We ran LAK on r²SCAN geometries on an O atom (bonded to 2 In, 1 Ga and 1 Zn; 2.63 Å from the defect) at interstitial H (charge -1; as H on metal; nearest metals In at 2.1 Å, In at 2.1 Å, Zn at 2.7 Å, Ga at 2.7 Å and In at 2.7 Å) in amorphous InGaZnO4 (remark: such values missed their lab check; a learned potential made the glass; usually not the lowest form at this charge) and found that its oxygen-17 quadrupolar coupling C_Q is 4.17 MHz.